DFT results

NaLiSiB<sub>3</sub> [P-3m1]
functional: DFT-r2SCAN
mean atomic volume: 13.9 Å3/atom

Fe<sub>4</sub>RhPt<sub>4</sub>B [P1]
functional: DFT-r2SCAN
maximum magnetic moment on an individual atom: 3.28 μ_B
J<sub>s</sub>: 1.20 T
Fermi-level spin polarization magnitude: 39 %
energy gain of the FM state over the most stable alternative spin configuration: 41.3 meV per magnetic atom

Ba<sub>2</sub>Sr<sub>4</sub>La<sub>3</sub>W<sub>6</sub>N<sub>18</sub> [Immm]
functional: DFT-r2SCAN
surface energy for the energetically favored orientation and termination: 0.48 J m-2
electron work function for the energetically most favorable surface orientation and termination: 1.11 eV

CaSnTe2 [Fd-3m]
functional: r2SCAN+rVV10
formation energy: -1.05 eV per atom

NbSeS2 [P-1]
functional: r2SCAN+rVV10
shear elastic modulus: 27 GPa
Young's modulus E: 67 GPa

Ba<sub>2</sub>CuP<sub>2</sub> [C2/m]
functional: vdW-DF-cx
formation energy: -0.88 eV per atom

inverse Heusler Mn<sub>2</sub>CoSi
functional: the study of a magnetic slab (r2SCAN)
excess magnetic moment of the highest-moment element at the surface relative to the bulk: 1.32 μ_B

Ba<sub>2</sub>HfTiO<sub>6</sub> [Fm-3m]
functional: DFT-HSE06
calculated bandgap energy: 3.99 eV
experiment: BaHf0.5Ti0.5O3 (alloy, amorphous): optical gap = 4.6 eV (film, spectroscopic ellipsometry)

Re<sub>23</sub>OsAl<sub>24</sub>Si<sub>24</sub> [Amm2]
functional: DFT-r2SCAN
density: 9.95 g cm⁻³
energy relative to competing phases: 58 meV atom⁻¹
E<sub>coh</sub> per atom: 5.74 eV per atom
density of states at the Fermi energy: 0.11 per eV per atom

Nb<sub>6</sub>Sn<sub>3</sub>C<sub>4</sub>(0001) slab [P-31m]
functional: r2SCAN+rVV10
work function Φ: 5.21 eV

Be<sub>2</sub>TeSe [Cmmm]
functional: DFT-HSE06
calculated bandgap energy: 3.09 eV

LiAl<sub>7</sub>O<sub>2</sub>N<sub>6</sub> [P2/m]
functional: DFT-PBEsol
bulk elastic modulus: 162 GPa

La5Pt2Bi3Sb2 [P-3m1], (01-14) surface
functional: DFT-r2SCAN
r2SCAN-calculated hydrogen adsorption energy ΔE_H: -0.84 eV

Tl<sub>2</sub>Mg<sub>4</sub>Cd<sub>2</sub>Te<sub>7</sub> [I-4m2]
functional: DFT-r2SCAN
mean atomic volume: 34.4 Å3/atom

In2Cr2Ti7N8 [P-3m1]
functional: DFT-r2SCAN
magnetic moment per atom: 0.00 Bohr magnetons per atom

Zr<sub>3</sub>Si<sub>2</sub>C<sub>2</sub>(10-11) slab [P-3m1]
functional: DFT-PBEsol
work function Φ: 3.56 eV